Simulation summary

At the r²SCAN level, a Ga atom (bonded to 5 O; 3.67 Å from the defect) at interstitial H (charge -1; as H on metal; nearest metals Zn at 1.6 Å, Ga at 2.0 Å, Zn at 2.2 Å, Zn at 2.8 Å and Ga at 2.9 Å) in a-InGaZnO4 (cooling rate 3 K/ps) (remark: such values missed their lab check; a learned potential made the glass; usually not the lowest form at this charge) shows a ⁷¹Ga QCC (C_Q) of 28.1 MHz and an EFG asymmetry parameter η of 0.11.